Simulation summary

Within r2SCAN, K2ZnB2O5 in C2/c is found to have a density of 2.92 g/cm³, an energy above competing phases of 19 meV/atom and a cohesive energy of 5.23 eV/atom.

Within r2SCAN, ScSr$_2$O$_3$F in P4/nmm is found to have a density of 4.53 g/cm³, an energy above competing phases of 18 meV/atom and a cohesive energy of 6.00 eV/atom.

Within r2SCAN, AgNi$_4$Zr in F$\bar{4}$3m is found to have a density of 9.24 g/cm³, an energy above competing phases of -16 meV/atom, a cohesive energy of 4.85 eV/atom and a states at Fermi level of 0.61 per eV per atom.

Within r2SCAN, V$_3$Sc$_2$Si$_4$ in Pnma is found to have a density of 4.41 g/cm³, an energy above competing phases of 7 meV/atom, a cohesive energy of 5.30 eV/atom and a states at Fermi level of 0.42 per eV per atom.

Within r2SCAN, Na$_2$BeO$_2$ (sodium beryllate) in Ibam is found to have a density of 2.86 g/cm³, an energy above competing phases of -9 meV/atom and a cohesive energy of 4.40 eV/atom.

NiTa2O6 in P42/mnm was studied in r2SCAN, where its density equals 8.45 g/cm³, its energy above competing phases equals -32 meV/atom and its cohesive energy equals 6.87 eV/atom.

Within r²SCAN+rVV10, Al$_3$KGe in P4/nmm is found to have a density of 3.02 g/cm³, an energy above competing phases of 87 meV/atom, a cohesive energy of 3.32 eV/atom and a states at Fermi level of 0.31 per eV per atom.

Y2NiB10 in Pbam was studied in r2SCAN, where its density equals 4.52 g/cm³, its energy above competing phases equals -25 meV/atom, its cohesive energy equals 6.33 eV/atom and its states at Fermi level equals 0.16 per eV per atom.

AlGaP$_2$ in Pmc2$_1$ was studied in r2SCAN, where its density equals 3.23 g/cm³, its energy above competing phases equals 11 meV/atom and its cohesive energy equals 3.93 eV/atom.

Within r²SCAN+rVV10, Bi$_{15}$NdSbOSe$_{10}$ in Pm is found to have a density of 8.19 g/cm³, an energy above competing phases of 64 meV/atom and a states at Fermi level of 0.13 per eV per atom.

Within r²SCAN+rVV10, HfMg$_2$Te$_4$ in P4$_1$22 is found to have a density of 5.61 g/cm³, an energy above competing phases of 72 meV/atom and a cohesive energy of 3.84 eV/atom.

Within r²SCAN+rVV10, Sc5PbB8Bi in P3m1 (no spin) is found to have a density of 6.01 g/cm³, a cohesive energy of 5.89 eV/atom and a states at Fermi level of 0.455 per eV per atom.

Within r2SCAN, ThO (thorium monoxide) in Fm$\bar{3}$m is found to have a density of 12.55 g/cm³, a cohesive energy of 7.20 eV/atom and a states at Fermi level of 0.391 per eV per atom.

Within r2SCAN, Zr$_2$Hf$_4$N$_5$ in C2/m is found to have a density of 11.40 g/cm³, an energy above competing phases of 47 meV/atom, a cohesive energy of 7.28 eV/atom and a states at Fermi level of 0.38 per eV per atom.

Within r2SCAN, Ruddlesden–Popper Ti$_2$Sr$_3$O$_7$ is found to have a density of 5.05 g/cm³, an energy above competing phases of -2 meV/atom and a cohesive energy of 6.28 eV/atom.

Within HSE06+D3, In$_{11}$Si$_{12}$AsSe$_{36}$ in P321 is found to have a density of 5.31 g/cm³.

Sr$_5$NaGeSe$_5$ in P2 was studied in r2SCAN, where its density equals 4.25 g/cm³, its energy above competing phases equals 36 meV/atom and its cohesive energy equals 4.19 eV/atom.

Zn2(NH2)F3 in Pmn21 was studied in r2SCAN, where its density equals 3.73 g/cm³, its energy above competing phases equals 16 meV/atom and its cohesive energy equals 3.50 eV/atom.

Within r2SCAN, AlLa$_4$Te$_3$ in I4/mmm is found to have a density of 5.86 g/cm³, an energy above competing phases of 17 meV/atom, a cohesive energy of 4.74 eV/atom and a states at Fermi level of 0.38 per eV per atom.

Within r2SCAN, SnAlAgSe$_4$ in I$\bar{4}$ is found to have a density of 4.95 g/cm³, an energy above competing phases of 7 meV/atom and a cohesive energy of 3.43 eV/atom.

Ga$_5$Ti$_2$Ge in P4/nmm was studied in r2SCAN, where its density equals 6.92 g/cm³, its energy above competing phases equals 25 meV/atom, its cohesive energy equals 3.79 eV/atom and its states at Fermi level equals 0.27 per eV per atom.

Within r2SCAN, perovskite dysprosium orthogallate is found to have a density of 8.48 g/cm³ and an energy above competing phases of 25 meV/atom.

ZrCaN$_2$ in R$\bar{3}$m was studied in r2SCAN, where its density equals 4.98 g/cm³, its energy above competing phases equals -159 meV/atom and its cohesive energy equals 6.10 eV/atom.

Co$_4$CrGeB$_2$ in I4/mcm was studied in r2SCAN, where its density equals 7.95 g/cm³, its cohesive energy equals 4.94 eV/atom and its states at Fermi level equals 0.359 per eV per atom.

PaV$_{31}$C$_{31}$H in C2/m was studied in r2SCAN, where its density equals 6.17 g/cm³, its energy above competing phases equals 105 meV/atom, its cohesive energy equals 6.59 eV/atom and its states at Fermi level equals 0.49 per eV per atom.

Ga$_{19}$SbAs$_{20}$ in I$\bar{4}$ was studied in r²SCANh, where its density equals 5.29 g/cm³.

Ta$_{21}$O$_{25}$ in Cmmm was studied in r2SCAN, where its density equals 11.00 g/cm³, its energy above competing phases equals 91 meV/atom, its cohesive energy equals 7.46 eV/atom and its states at Fermi level equals 0.19 per eV per atom.

FeB$_3$ in C2/m was studied in r2SCAN, where its density equals 4.94 g/cm³, its energy above competing phases equals 41 meV/atom, its cohesive energy equals 5.90 eV/atom and its states at Fermi level equals 0.27 per eV per atom.

Co$_3$Sb in Cmcm was studied in r2SCAN, where its density equals 8.77 g/cm³, its energy above competing phases equals 132 meV/atom, its cohesive energy equals 4.10 eV/atom and its states at Fermi level equals 0.75 per eV per atom.

Within r2SCAN, CuRhNi$_6$ in Fm$\bar{3}$m is found to have a density of 9.66 g/cm³, an energy above competing phases of 30 meV/atom, a cohesive energy of 4.63 eV/atom and a states at Fermi level of 1.03 per eV per atom.

Within r²SCAN+rVV10, BiMgCaI in R$\bar{3}$m is found to have a density of 4.87 g/cm³, an energy above competing phases of 13 meV/atom and a cohesive energy of 3.12 eV/atom.

Within r2SCAN, EuP5O14 in P21/c is found to have a density of 3.46 g/cm³, an energy above competing phases of -27 meV/atom and a cohesive energy of 5.39 eV/atom.